Simulation summary

With r2SCAN+rVV10, we obtain for PdO2 (Pnnm) a ρ of 7.00 g/cm3, a formation energy with respect to competing phases of 24 meV/atom and an E_coh of 3.86 eV atom⁻¹. Measurements on PdO2 (rutile, P42/mnm) find a density of 7.44 g/cm³ (powder, pycnometric).

With r2SCAN+rVV10, we obtain for Al2ScSe4 (R-3m) (no spin) a ρ of 4.11 g/cm3, an E_coh of 4.42 eV atom⁻¹ and an electronic DOS g(E_F) of 0.418 per eV per atom.

Calculations on Bi4S12Si3 (I-43d) with r2SCAN+rVV10 yield a ρ of 4.65 g/cm3, a formation energy with respect to competing phases of 139 meV/atom and an E_coh of 3.70 eV atom⁻¹.

With DFT-r2SCAN, we obtain for VO(AsO4) (Cc) a ρ of 3.91 g/cm3, a formation energy with respect to competing phases of -21 meV/atom and an E_coh of 4.97 eV atom⁻¹.